First-principles data

LAK on r2SCAN geometries run on amorphous InZnO_x (In/Zn = 1/5), O atom (bonded to 4 Zn; 2.68 Å from the defect) at interstitial H (charge +1; as a hydroxyl; nearest metals Zn at 2.4 Å, Zn at 2.4 Å, Zn at 2.5 Å, Zn at 2.8 Å and Zn at 2.8 Å) (remark: such values missed their lab check; a learned potential made the glass) finished: ¹⁷O NMR quadrupolar coupling parameter C_Q = -2.01 MHz
r2SCAN-D4/SMD//B3LYP-D4 with no outer waters run on conversion of [Ge(OH)4] to [Ge(C7H5O3)(OH)3(H2O)] by uptake of one C7H6O3 molecule in water, ligand, in any protonation state: salicylate (remark: not checked against measurements, and ωB97M-V/SMD's mean absolute error on binding constants is 9.3 log units) finished: log K value for the reaction at 25 °C = -4.6